DFT results

| Compound | Symmetry | Case | Functional | Remark | Result |
|---|---|---|---|---|---|
| 4H-SiC (P63mc) with a substitutional Ge concentration of 1.0×10²¹/cm³ (2.08% of C lattice sites) | - | ordered array of neutral impurities on quasi-cubic (k) sites, 4 nearest-neighbor Si, pure host's r2SCAN lattice, local symmetry 3m, spin-orbit coupling neglected | HSE06 on r2SCAN geometries | not checked against measurements; another form is close in energy, and other methods may prefer it | ΔE_VBM (doped minus undoped, host cores aligned) 0.351 eV; Bloch character retained by the valence band edge 52 %; Ge character of the VBM 19 %; doping-induced conduction band edge shift (aligned at the host cores) 0.010 eV; CBM spectral weight 98 %; Ge character at the bottom of the conduction band 1.3 % |
| Si2N2O | Cmc21 | vacancy of O, net spin 1 μB at charge +1 and 0 μB at charge 0 | HSE06 | one charge is never the lowest (negative U); such values missed their lab check | Franck–Condon shift d_FC in charge state +1, from the geometry of charge state 0 1.25 eV; mean number of phonons emitted (Huang–Rhys factor) on relaxing in charge state +1 from the charge 0 geometry 33; effective mode energy in charge state +1, one-dimensional +1/0 configuration coordinate 33 meV; Franck–Condon shift d_FC in charge state 0, from the geometry of charge state +1 1.84 eV; mean number of phonons emitted (Huang–Rhys factor) on relaxing in charge state 0 from the charge +1 geometry 36; effective mode energy in charge state 0, one-dimensional +1/0 configuration coordinate 47 meV |
| Cl substituting for S in free-standing monolayer 1T-HfS2 | - | - | r2SCAN+rVV10 | depends on the cell's size; a lower bound, as the guest's own compounds aren't counted; not checked against measurements | energy of formation when neutral, hafnium-rich, taking chlorine from Cl2 gas -2.83 eV; energy of formation when neutral, sulfur-rich, taking chlorine from Cl2 gas -0.23 eV |
| gaseous Se(tBu)Cl⁻ | - | doublet, anion of: (tert-butyl)chloroselenium | ωB97X-D3(BJ) | - | ZPE 3.338 eV |
| cubic zinc-blende GaN with 33.3% of the cations substituted by Lu | - | σ = 0, single SQS configuration, Ga32Lu16N48 | r2SCAN+rVV10 | not checked against measurements | ΔE relative to wurtzite 62.7 meV per formula unit |
| HfSiO4 with an amorphous structure | - | reaction Hf-O + HCl → Hf-Cl + H-O of one molecule with one Hf-O bond, at one 1.99 Å bond in a linkage with Hf–O–Si angle 109°, chosen for a low saddle-point energy, nearest neighbours 5 O for the attacked Hf and 1 Si plus 1 Hf for the leaving O | rev-vdW-DF2 on r2SCAN+rVV10 geometries | not checked against measurements; a learned potential made the glass; the search is unsure in glasses with a metal | initial-state energy (molecule next to the bond) referenced to the free gas and the bare glass -0.42 eV |
| Ir | Fm-3m | free-standing 1.11 nm thick (111) film, 5 atomic layers, with 7.8 H atoms/nm² adsorbed in an ordered layer on the top face | PBEsol + non-self-consistent spin-orbit coupling on rescaled r2SCAN geometries | - | N(E_F) per atom of the conductor 1.06 states/(eV atom) |
| short-circuited Al(111)/Pca2_1-Hf0.5Zr0.5O2(001)/Al(111) heterostructure | - | single-domain ordered-alloy film of 8 cation layers, abrupt interfaces, fcc-Al coherently strained to the film, cubic fluorite as the polarization reference | RPBE on r2SCAN+rVV10 geometries | not checked against measurements; the electrode is strained by up to 6.9% | out-of-plane electric field E_film (negative if opposed to the polarization P) 0.1 MV/cm |
| α-quartz SiO2 | P3221 | Mg migration by the interstitial mechanism, path: the lowest for long-range travel along one line, charge +2 | r2SCAN | not checked against measurements | energy barrier to migration with the cell volume changed hydrostatically by -1.5% 0.109 eV; energy barrier to migration with the cell volume changed hydrostatically by +1.5% 0.103 eV; diffusion barrier at -2% equibiaxial strain in the (001) plane 0.081 eV; diffusion barrier at +2% equibiaxial strain in the (001) plane 0.129 eV; activation energy for migration in the most favorable orientation, uniaxially stressed along [100] to -1% strain 0.127 eV; activation energy for migration in the most favorable orientation, uniaxially stressed along [100] to +1% strain 0.107 eV |
| reaction SiCl2I2* → SiCl2I* + I* on Si-terminated ZrSi2(021) (axes c < a < b) | - | - | RPBE//rev-vdW-DF2 | not checked against measurements | reaction energy at infinite separation of the adsorbed species -1.61 eV |
| additional Cl atom in a-Ti37Al27C36 | - | in one cell, at the highest saddle of the easiest endless path, with nearby atoms Al 2.35, Al 2.44, Ti 2.46, Ti 2.47, Ti 2.86 Å away | r2SCAN | a learned potential made the glass; no mode is imaginary here, as the unstable one also moves the host | frequency of the lowest of three localized Cl vibrations with the host held fixed 198 cm^-1; Cl local vibrational mode (LVM) frequency (middle of three, fixed host) 248 cm^-1; wavenumber of the highest of three localised chlorine modes in a rigid host 281 cm^-1 |
| clean Mo(110) | - | Mo(CO)6 adsorbed on a full inhibitor layer of acetylacetone (enol) (bound by Hacac → C5H7O2* + ½ H2; 3.3 per nm²), less one molecule per cell,, A = 1.54 nm² per cell | transition-state theory on r2SCAN+rVV10 | not checked against measurements; with estimated vibrations | Arrhenius activation energy E_a,des for desorption of the intact molecule, T = 250 °C 0.41 eV; log10 of the frequency factor for molecular desorption in s⁻¹ at 250 °C 16.4; log10(k_des/s⁻¹) for molecular desorption at 150 °C 11.5; log10(k_des/s⁻¹) for molecular desorption at 250 °C 12.5; log10(k_des/s⁻¹) for molecular desorption at 350 °C 13.1 |
| Se adsorbed on free-standing single-layer 2H-MoS2 | - | - | r2SCAN+rVV10 | - | most stable charge state for E_F at midgap 0.00 e |
| NbN | P-6m2 | H migration by the interstitial mechanism, no tunneling, in the slowest direction, within the (001) plane | r2SCAN+rVV10 + harmonic transition-state theory on rescaled r2SCAN geometries and vibrations | not checked against measurements | base-10 logarithm of the diffusivity D (m²/s) at 100 °C -36.5; base-10 logarithm of the diffusivity D (m²/s) at 400 °C -22.7; base-10 logarithm of the diffusivity D (m²/s) at 800 °C -16.3; activation energy for diffusion from the Arrhenius slope at 400 °C 2.30 eV; log10 D_0 (D_0 in m²/s, T = 400 °C) -5.5 |
| interstitial O in amorphous In-Zn oxide (In:Zn = 1:3) | - | at a site where it rests at charge 0 as a peroxide ion, with O bonded to Zn at 2.06 Å, Zn at 2.06 Å, In at 2.40 Å, and O bonded to Zn at 1.96 Å, Zn at 2.16 Å, Zn at 2.24 Å | r2SCAN | a learned potential made the glass; not checked against measurements, and a related check on crystals missed; a single hole may be bound too weakly; one site in one model; a lower form of another sort isn't counted | trap depth E_c − E_t (0/1-) -0.29 eV; acceptor ionization energy (0/1-) 1.30 eV |
| H-terminated Si0.5Ge0.5(100)-(2×1) (one H per dimer atom) | - | reaction Mo(CO)6 → Mo(CO)5* + CO, A = 1.22 nm² per cell | ωB97M-V//r2SCAN+rVV10 | r2SCAN+rVV10 missed its lab check on barriers; one random arrangement of the alloy | transition-state energy relative to the adsorbed state 1.36 eV; transition-state energy referenced to the reactants at infinite separation 0.84 eV |
| gaseous HSCH2CH2SH | - | name: 1,2-ethanedithiol | ωB97M-V//ωB97X-D3(BJ) | - | S 3p character of the orbital vacated on vertical ionization 89 %; C 2p character of the orbital vacated on vertical ionization 5 %; H 1s character of the orbital vacated on vertical ionization 4 %; root-mean-square (RMS) radius of the orbital from which the electron is removed in vertical ionization 2.1 Å |
| lone Sb adatom on Ti-terminated TiN(111) with nothing else adsorbed | - | non-reacted adsorption configuration | r2SCAN+rVV10 | this method missed its lab check; the slab's magnetism may be an artefact | binding energy relative to the free atom (positive = bound) 4.82 eV |
| orthorhombic SrNbO3 | - | crystal structure from r2SCAN, cell edges a, c, b in order of increasing length | LAK | - | ρλ along the a axis at constant λ 14.6 ×10⁻¹⁶ Ω m²; product of bulk resistivity and electron mean free path for current along b, with constant mean free path 14.9 ×10⁻¹⁶ Ω m²; c-axis ρ₀λ figure of merit in the constant-mean-free-path approximation 14.9 ×10⁻¹⁶ Ω m²; ρλ product (constant mean free path, from the direction-averaged conductivity) 14.8 ×10⁻¹⁶ Ω m² |
| hydroxylated m-ZrO2(-111), OH_br density = 4.5 nm⁻² (br = bridging) | - | reaction O-Zr(NEtMe)3* + H2O → O-Zr(NEtMe)2(OH)* + HNEtMe (co-reactant's ligand exchange; following O-H* + Zr(NEtMe)4 → O-Zr(NEtMe)3* + HNEtMe; the grafted Zr is bonded to two O of the surface), A = 1.33 nm² per surface cell | transition-state theory on rev-vdW-DF2//r2SCAN+rVV10 | r2SCAN+rVV10 missed its lab check on barriers; the barrier may be largely the molecule's release from another site | lg(r/s⁻¹) per free surface site, gas → TS, 1 Torr, 200 °C 2.9; lg(r/s⁻¹) per free surface site, gas → TS, 1 Torr, 300 °C 2.6; lg(r/s⁻¹) per free surface site, gas → TS, 1 Torr, 400 °C 2.5; log10 k_ads→TS (k in s⁻¹) at 100 °C 1.4; log10 k_ads→TS (k in s⁻¹) at 200 °C 3.9; log10 k_ads→TS (k in s⁻¹) at 300 °C 5.4 |
| aqueous conversion of [MoO(HO2)(O2)2(H2O)]⁻ (roughly pentagonal bipyramidal, singlet, ligand bound by 5 O, protonated at O) to [MoO(HO2)(O2)2]⁻ (pentagonal pyramidal, singlet, ligand bound by 5 O, protonated at O) | - | balanced by liquid water; ligand, in any protonation state: peroxide | r2SCAN-D4/SMD//B3LYP-D4 with no outer waters | not checked against measurements | standard Gibbs energy change at 25 °C -6.0 kJ/mol |
| Cl⁻ + SbH2⁺ ion-pair channel of gas-phase SbH2Cl under electron impact | - | - | CCSD(T)//ωB97X-D3(BJ) | not checked against measurements | thermodynamic threshold (T = 0 K) 8.25 eV |
| amorphous In-Ga-Zn-O (In:Ga:Zn = 1:3:6) | - | O atom (neighbours Ga at 1.83 Å (which has 4 O), Zn at 1.99 Å (4 O), Zn at 2.08 Å (5 O), Ga at 2.21 Å (5 O)), pristine structure from quench run 2 | r2SCAN ΔSCF | not checked against measurements; a learned potential made the glass | ΔBE(O 1s) relative to the O mean in the defect-free film 0.11 eV |
| Ta(CH3O)3(NH2) adsorbed on N-terminated ε-TaN(10-11) | - | - | rev-vdW-DF2 | this method missed its lab check | reaction energy of formation from solid tantalum and the gases CH4, H2O, NH3 and H2 -3.55 eV |
| reactant complex of the gas-phase oxidative addition Ir(C2H4)(acac) + NH3 → IrH(C2H4)(acac)(NH2) | - | singlet; acac: acetylacetonate | r2SCAN-D4//ωB97X-D3(BJ) | not checked against measurements | ΔH_298 with respect to the isolated reactants -181.2 kJ/mol |
| gas-phase dissociation Sn(OH)(dmap) → Sn(OH) + dmap | - | dmap: 1-dimethylamino-2-propoxo | r2SCAN-D4//ωB97X-D3(BJ) | not checked against measurements | bond strength (BDE, 0 K) 3.87 eV |
| one Ge atom filling a single Co vacancy 3.8 Å beneath the Si-terminated (111) facet of CoSi2 | - | - | rev-vdW-DF2 | this method missed its lab check on pure metals; the thin clean slab is slightly more stable with its upper planes slid | substitution energy ΔE_sub (Ge source: solid Ge, Co sink: bulk ferromagnetic Co) 2.37 eV |
| hydroxylated α-Al2O3(0001), with 5.1 terminal OH and 5.1 bridging OH per nm² | - | band of the bend of OH bonded to three Al (the higher in wavenumber of 2 such; 7 modes per cell), 1.4 nm² cell | rev-vdW-DF2 | not checked against measurements | I_IR per cell (E ⊥ surface) 180 km/mol |
| the gas-phase ligand exchange Ta(CH3)3Cl2 + AlH3 → TaH(CH3)3Cl + AlH2Cl | - | - | PBE0-D3(BJ)//ωB97X-D3(BJ) | not checked against measurements | enthalpy change of the reaction at 298 K 18.3 kJ/mol |
| tetragonal P42/nmc phase of ZrO2 with Al (3.12% of cation sites) and Sc (3.12% of cation sites), charge-balanced by vacancies on 1.56% of the O sublattice | - | σ = 0, single SQS configuration, Zr30AlScO63 | r2SCAN+rVV10 | - | effective coordination number (ECN) of O 3.3; average bond length of O 2.138 Å |
| gallium(III) nitride (GaN) | P63mc, hexagonal | ordered alloy with iron at a site fraction x = 1/8 on the gallium sublattice, wurtzite-type, uncharged Ga7FeN8 cell in space group P3m1, [0001] tensile loading with all other stresses relaxed to zero | r2SCAN | not checked against measurements; earlier instabilities weren't tested | theoretical tensile strength, taken at the first true-stress peak 34.1 GPa; nominal tensile strain at the stress maximum 13.9 %; change in ideal tensile strength relative to the pure host -1.3 % |
| CsCl-type ScAl | - | - | RPBE | not checked against measurements | ballistic conductance per unit area across the (001) plane 0.378 ×10¹⁵ S/m²; ballistic conductance per unit area across the (110) plane 0.387 ×10¹⁵ S/m²; ballistic conductance per unit area across the (111) plane 0.380 ×10¹⁵ S/m²; mean ballistic G/A, averaged over all planes 0.383 ×10¹⁵ S/m² |